Calculated properties

We ran r²SCAN on NbCu2Hg6 (Immm) and found that its volumetric mass density is 13.54 g cm⁻³, its E_hull (compound itself excluded from the hull) is 222 meV/atom, its E_coh per atom is 1.67 eV per atom and its density of states at the Fermi energy is 0.40 per eV per atom.

We ran r2SCAN+U on FeSc4V3O16 (P-4m2) and found that its volumetric mass density is 3.81 g cm⁻³ and its E_hull (compound itself excluded from the hull) is 81 meV/atom.

When CuGaSnSeS3 (C2/m) is calculated with HSE, the atomic volume is 20.1 Å³ per atom.

We ran r²SCAN on BaLa2W6Si6C3 (P4/mmm) and found that its B_0 is 156 GPa.